Calculated properties

r2SCAN-D4//ωB97X-D3(BJ) run on gas-phase dissociation Mo(CO)5(CNMe) → Mo(CO)4(CNMe) + CO, CNMe: methyl isocyanide (remark: not checked against measurements) finished: ΔE_diss(0 K) = 1.74 eV
CCSD(T)//ωB97X-D3(BJ) run on the gas-phase dissociation Ta(NtBu)H3 → TaH3 + NtBu (remark: not checked against measurements) finished: ΔE_diss(0 K) = 6.83 eV
r2SCAN-D4//ωB97X-D3(BJ) run on the gas-phase dissociation Hdmpd → CH3CCHC(CH2)CH3 + CH3, parent molecule: 2,4-dimethyl-1,3-pentadiene (remark: not checked against measurements) finished: ΔE_diss(0 K) = 3.65 eV
r2SCAN-D4//ωB97X-D3(BJ) run on gas-phase dissociation CoCp(CO)(N2) → Co(CO)(N2) + Cp (remark: not checked against measurements; a ground state's spin is unsure) finished: ΔE_diss(0 K) = 3.27 eV
r2SCAN-D4//ωB97X-D3(BJ) run on the gas-phase dissociation VCl3(SMe) → VCl3 + SMe (remark: not checked against measurements) finished: ΔE_diss(0 K) = 2.62 eV
CCSD(T)//ωB97X-D3(BJ) run on gas-phase dissociation TiMeF3 → TiMeF2 + F (remark: not checked against measurements) finished: ΔE_diss(0 K) = 6.11 eV
CCSD(T)//ωB97X-D3(BJ) run on gas-phase dissociation MoMeF → MoF + CH3 (remark: not checked against measurements) finished: ΔE_diss(0 K) = 2.42 eV
PBE0-D3(BJ)//ωB97X-D3(BJ) run on the gas-phase dissociation SnMe3(OH) → SnMe2(OH) + CH3 (remark: not checked against measurements) finished: ΔE_diss(0 K) = 2.83 eV
r2SCAN-D4//ωB97X-D3(BJ) run on the gas-phase dissociation SnH2(vinyl) → SnH2 + C2H3 (remark: not checked against measurements) finished: ΔE_diss(0 K) = 2.04 eV
r2SCAN-D4//ωB97X-D3(BJ) run on vapor-phase elimination of atomic Cl from ZrCl₂ to give ZrCl (remark: not checked against measurements; a ground state's spin is unsure) finished: ΔE_diss(0 K) = 5.29 eV
PBE0-D3(BJ)//ωB97X-D3(BJ) run on the gas-phase dissociation MoF5(NHMe) → MoF4(NHMe) + F (remark: not checked against measurements) finished: ΔE_diss(0 K) = 3.18 eV
B2GP-PLYP-D3(BJ)//ωB97X-D3(BJ) run on vapor-phase elimination of atomic Cl from HfCl(OH)₂ to give Hf(OH)₂ (remark: not checked against measurements) finished: ΔE_diss(0 K) = 5.12 eV
PBE0-D3(BJ)//ωB97X-D3(BJ) run on gas-phase dissociation Sn(iPr)(NMe2) → Sn(NMe2) + iPr (remark: not checked against measurements) finished: ΔE_diss(0 K) = 1.95 eV
PBE0-D3(BJ)//ωB97X-D3(BJ) run on vapor-phase elimination of atomic Cl from WClBr to give WBr (remark: not checked against measurements; a ground state's spin is unsure) finished: ΔE_diss(0 K) = 4.49 eV
PBE0-D3(BJ)//ωB97X-D3(BJ) run on the gas-phase dissociation InBr3(thf) → InBr3 + THF, thf: tetrahydrofuran (remark: not checked against measurements) finished: ΔE_diss(0 K) = 1.04 eV
ωB97M-V//ωB97X-D3(BJ) run on the gas-phase dissociation Sn(vinyl) → Sn + C2H3 (remark: not checked against measurements; an atom's spin-orbit lowering may be too small) finished: ΔE_diss(0 K) = 2.65 eV
r2SCAN-D4//ωB97X-D3(BJ) run on gas-phase dissociation RhCp(CO)(NCMe) → RhCp(NCMe) + CO, NCMe: acetonitrile (remark: not checked against measurements) finished: ΔE_diss(0 K) = 2.46 eV
PBE0-D3(BJ)//ωB97X-D3(BJ) run on vapor-phase elimination of atomic O from RuOF₂ to give RuF₂ (remark: not checked against measurements) finished: ΔE_diss(0 K) = 3.92 eV
PBE0-D3(BJ)//ωB97X-D3(BJ) run on the gas-phase dissociation RuCl3(OH) → RuCl2(OH) + Cl (remark: not checked against measurements; a ground state's spin is unsure) finished: ΔE_diss(0 K) = 2.50 eV
r2SCAN-D4//ωB97X-D3(BJ) run on gas-phase dissociation ZnMe(iBu) → ZnMe + iBu (remark: not checked against measurements) finished: ΔE_diss(0 K) = 2.76 eV
B2GP-PLYP-D3(BJ)//ωB97X-D3(BJ) run on the gas-phase dissociation SiHBrI → SiHBr + I (remark: not checked against measurements) finished: ΔE_diss(0 K) = 1.96 eV
PBE0-D3(BJ)//ωB97X-D3(BJ) run on the gas-phase dissociation Si(NMe2)(OH) → Si(OH) + NMe2 (remark: not checked against measurements) finished: ΔE_diss(0 K) = 3.86 eV
ωB97M-V//ωB97X-D3(BJ) run on the gas-phase dissociation MoO2HCl → MoO2H + Cl (remark: not checked against measurements) finished: ΔE_diss(0 K) = 4.42 eV
r2SCAN-D4//ωB97X-D3(BJ) run on gas-phase dissociation Zr(SiH3)(OMe)3 → Zr(SiH3)(OMe)2 + OCH3 (remark: not checked against measurements) finished: ΔE_diss(0 K) = 4.93 eV
ωB97M-V//ωB97X-D3(BJ) run on the gas-phase dissociation OsH2 → OsH + H (remark: not checked against measurements) finished: ΔE_diss(0 K) = 2.72 eV
ωB97M-V//ωB97X-D3(BJ) run on AlH₂(SiH₃)(g) dissociating to AlH₂(g) and SiH₃(g) (remark: not checked against measurements) finished: ΔE_diss(0 K) = 3.02 eV
ωB97M-V//ωB97X-D3(BJ) run on gas-phase dissociation Rh(MeCp)(CO)2 → Rh(CO)2 + MeCp (remark: not checked against measurements) finished: ΔE_diss(0 K) = 3.69 eV
r2SCAN-D4//ωB97X-D3(BJ) run on gas-phase dissociation V(O)Me3 → V(O)Me2 + CH3 (remark: not checked against measurements) finished: ΔE_diss(0 K) = 2.50 eV
PBE0-D3(BJ)//ωB97X-D3(BJ) run on TiCl₃(OSiH₃)(g) dissociating to TiCl₃(g) and SiH₃O(g) (remark: not checked against measurements) finished: ΔE_diss(0 K) = 4.57 eV
CCSD(T)//ωB97X-D3(BJ) run on vapor-phase elimination of atomic O from CoOCl₂ to give CoCl₂ (remark: not checked against measurements; some of this molecule's thresholds have a large triples correction) finished: ΔE_diss(0 K) = 2.00 eV
PBE0-D3(BJ)//ωB97X-D3(BJ) run on RuO₂(OH)₂(g) dissociating to RuO₂(OH)(g) and OH(g) (remark: not checked against measurements) finished: ΔE_diss(0 K) = 2.77 eV
CCSD(T)//ωB97X-D3(BJ) run on gas-phase dissociation EtC≡CEt → CH3CHCCCH2CH3 + H, parent molecule: 3-hexyne (remark: not checked against measurements) finished: ΔE_diss(0 K) = 3.75 eV